Computed values

r2SCANh predicts that AcAuO2 [R-3m, no. 166] has a formation energy from the elements of -2.35 eV/atom.
DFT (PBEsol) predicts that Ta3In5Pb2Bi5 [P4/nmm, no. 129] has a formation energy from the elements of 0.04 eV/atom.